DFT results

crystal, symmetry, case, theory, remark, result
Ca4Nb4SnGe3, "Amm2, No. 38", -, DFT-HSE06, -, density of states within about 0.4 eV of the Fermi energy 0.482 states/eV per atom
PtAgCuAl3, "Pmm2, No. 25", "neutral Pt on the Ag site, simulation box of 24 atoms", AM05, -, density of states within about 0.4 eV of the Fermi energy 0.393 states/eV per atom
CrPd6Sn, "P4/mmm, No. 123", "neutral Cr on the Sn site, simulation box of 32 atoms", DFT-r2SCAN, -, density of states within about 0.4 eV of the Fermi energy 0.984 states/eV per atom; spin polarization near the Fermi level 42.10 %; M_tot per cell 16.47 μB; max. atomic spin moment ms 3.602 μB
PdAuSn, "I4mm, No. 107", "Cd replacing Au, 1/9 substitution", DFT-r2SCAN, -, substitution energy E_sub 0.0 eV
GeBi2Te4, "R-3m, No. 166", "Gd replacing Bi, 1/8 substitution", r2SCAN+rVV10, -, M_tot per cell 7 μB; max. atomic spin moment ms 6.795 μB
CsRbTe3, Cmc21, "(110) surface, 20.5 Å film", DFT-r2SCAN, -, specific surface energy 0.2 J/m^2
Ba2GaSn6 (110), "Fm-3m, No. 225", 7.2 Å thick, DFT-PBEsol, doubtful, density of states within about 0.2 eV of the Fermi energy 0.506 states/eV per atom
MoRu3Ni4, "Cm, No. 8", -, DFT-HSE06, -, density of states within about 0.4 eV of the Fermi energy 0.750 states/eV per atom